Simulation summary

r²SCAN predicts that Ta substituting for Fe (site 2 of 2) in 6H-BaFeO3 (P63/mmc) (1 in 6) (remark: doubtful: it includes the strain energy of another functional's geometry) has a substitution energy E_sub of -6.29 eV.